Computed values

tetragonal GeS₄Si [I4̄] / AMSET without the carriers' screening of phonons (r²SCAN's bands fitted to HSE06's, with spin-orbit coupling) / AMSET electron drift mobility at T = 600 K: 7 cm2/V·s / n-type PF_max at 600 K calculated with AMSET: 3.4 μW/(cm K²) / S (AMSET, ne = 10¹⁹ cm⁻³, T = 600 K): -388 μV K⁻¹ / peak n-type ZT at 600 K with an assumed lattice thermal conductivity: 0.18 / second-best-axis μn at 600 K computed with AMSET: 5 cm2/V·s / inverse electron lifetime due to polar phonons in the impurity-free crystal at 600 K: 206.1 per ps
cubic GaPt₂Zn [Fm3̄m] / r²SCAN+rVV10 / mass density: 15.28 g/cm³ / energy above the lowest-energy combination of other phases: 99 meV/atom / E_coh: 4.80 eV/atom / density of states at the Fermi level: 0.38 per eV per atom
tetragonal AgN₂P [I4̄2d], temperature: 900, bands: hse06, carriers: holes, doping: 19 / strained cells' levels (r²SCAN, without spin-orbit coupling) / hole deformation potential: 1.8 eV
Magnéli phase O₉V₅ / r2SCAN meta-GGA / formation energy per atom: -2.69 eV/atom; vs measured: formation enthalpy = -3380.4 kJ/mol (298 K)
rhombohedral Bi₂MgO₆Sn [R3] / r²SCAN+rVV10 / magnetic moment per atom: 0.00 μ_B/atom
orthorhombic Ag₃Sn, (010) face / r2SCAN meta-GGA / surface energy γ: 0.80 J m⁻²
elpasolite CuF₆NaRb₂ / r²SCAN+U / maximum on-site magnetic moment: 1.23 Bohr magnetons / volume magnetization μ0M: 0.00 T / energy by which FM order is favored over the best competing order: -2 meV per magnetic atom
orthorhombic Ga₄Y [Imma] / r2SCAN meta-GGA / volume: 18.7 A^3/atom
V4Si2C [Pbam] / r2SCAN meta-GGA / incompressibility: 207 GPa
trigonal BiGaO₆Te [P3̄1c] / r2SCAN meta-GGA / modulus of rigidity: 70 GPa / Young's modulus: 181 GPa
monoclinic Cu₂SiTe₃ [Cc] / r2SCAN meta-GGA / lattice thermal conductivity along the most conductive direction at 300 K (BTE, r2SCAN): 6.52 W/(m K)
MgTi2O4 [Cmcm] / r²SCAN+rVV10, from the Fermi surface / average plasma frequency: 2.50 eV
orthorhombic Cu₄LaO₈Sr₂ [Cmmm], (021) face / r2SCAN meta-GGA / work function: 4.05 eV
ZnAlON [Pmc21] / HSE06 hybrid DFT / computed smallest direct gap: 3.87 eV
Sn5SbTe4 [I4/m] / r²SCAN+rVV10 / incompressibility: 48 GPa
hexagonal AgNV₂ [P6₃/mmc] / r2SCAN meta-GGA / magnetic moment per atom: 0.00 μ_B/atom